{"compound": "RbY2TlSe4", "space_group": "P-6m2, #187", "system": "ε_biax = -1% in the (11-20) plane", "method": "r2SCAN meta-GGA", "energy relative to the unstrained cell [meV/atom]": 1.598, "mean in-plane stress, positive in tension [GPa]": -0.826}
{"compound": "Ti3Ni4Ge2Si2", "space_group": "Immm, #71", "system": "ε_biax = +1% in the (001) plane", "method": "SevenNet-0 (machine-learned potential)", "energy relative to the unstrained cell [meV/atom]": 2.213, "mean in-plane stress, positive in tension [GPa]": 2.665}
{"compound": "Cu2HgSnSe2S2", "space_group": "Fmm2, #42", "system": "ε_biax = -1.6% in the (001) plane", "method": "r2SCAN meta-GGA", "energy relative to the unstrained cell [meV/atom]": 2.649, "mean in-plane stress, positive in tension [GPa]": -1.099}
{"compound": "Pt2Cu3Al5", "space_group": "P4/mmm, #123", "system": "+1.2% strain applied along the [110] axis", "method": "MACE-MPA-0 (machine-learned potential)", "energy relative to the unstrained cell [meV/atom]": 0.648, "uniaxial stress, positive in tension [GPa]": 1.240}
{"compound": "rock-salt yttrium(III) nitride", "system": "[001]–[110] shear strain: +3.38%", "method": "r2SCAN meta-GGA", "energy relative to the unstrained cell [meV/atom]": 6.878, "shear stress [GPa]": 4.445}
{"compound": "W2Mo2S5Te3", "space_group": "P3m1, #156", "system": "-2.4% uniaxial deformation along [11-20], cell otherwise fixed", "method": "rev-vdW-DF2", "energy relative to the unstrained cell [meV/atom]": 7.797, "uniaxial stress, positive in tension [GPa]": -5.115}
{"compound": "Ti4CN3", "space_group": "Cmmm, #65", "system": "-0.8% strain applied along the [010] axis", "method": "GFN1-xTB (tight binding)", "energy relative to the unstrained cell [meV/atom]": 0.502, "uniaxial stress, positive in tension [GPa]": -2.385}
{"compound": "W6PtRh", "space_group": "P4/mmm", "system": "+2% uniaxial strain along [001], other dimensions held", "method": "PET-OMat-S (machine-learned potential)", "energy relative to the unstrained cell [meV/atom]": 6.184, "uniaxial stress, positive in tension [GPa]": 6.163}
{"compound": "Fe2CoGe", "space_group": "F-43m", "system": "-1% uniaxial strain along [001]", "method": "PET-OMat-S (machine-learned potential)", "energy relative to the unstrained cell [meV/atom]": 0.500, "uniaxial stress, positive in tension [GPa]": -1.387}
{"compound": "TiZnAl", "space_group": "P6_3/mmc, #194", "system": "-1% strain applied along the [1-100] axis", "method": "DFT (PBEsol)", "energy relative to the unstrained cell [meV/atom]": 0.987, "uniaxial stress, positive in tension [GPa]": -2.119}
{"compound": "Ag2HgSiS3Te", "space_group": "Cm", "system": "-2% biaxial strain in the (010) plane", "method": "DFT (PBEsol)", "energy relative to the unstrained cell [meV/atom]": 5.059, "mean in-plane stress, positive in tension [GPa]": -1.674}
{"compound": "Cu5Ge", "space_group": "C2/m", "system": "-2.4% biaxial strain in the (100) plane", "method": "MACE-MPA-0 (machine-learned potential)", "energy relative to the unstrained cell [meV/atom]": 9.117, "mean in-plane stress, positive in tension [GPa]": -4.923}
{"compound": "InB3N4", "space_group": "Amm2, #38", "system": "ε_biax = +0.75% in the (010) plane", "method": "GFN1-xTB (tight binding)", "remark": "doubtful: it relaxed to a cell whose proportions differ from the given one's by over 8%", "energy relative to the unstrained cell [meV/atom]": 1.967, "mean in-plane stress, positive in tension [GPa]": 3.397}
{"compound": "ThCuPO", "space_group": "P4/nmm, #129", "system": "ε_biax = +2% in the (110) plane", "method": "MACE-MPA-0 (machine-learned potential)", "energy relative to the unstrained cell [meV/atom]": 7.709, "mean in-plane stress, positive in tension [GPa]": 3.925}
{"compound": "Sn2SSe", "system": "free-standing 2D crystal, in-plane strain: +0.75%, biaxial", "method": "PET-MAD-S 1.6 (machine-learned potential)", "remark": "doubtful: it relaxed to a cell whose proportions differ from the given one's by over 8%", "energy relative to the unstrained cell [meV/atom]": 0.637, "mean in-plane stress, positive in tension [N/m]": 0.287}
{"compound": "Ti3Nb", "space_group": "Pmmn", "system": "+2.25% shear strain between [100] and [010]", "method": "PET-OMat-S (machine-learned potential)", "energy relative to the unstrained cell [meV/atom]": 0.617, "shear stress [GPa]": 0.477}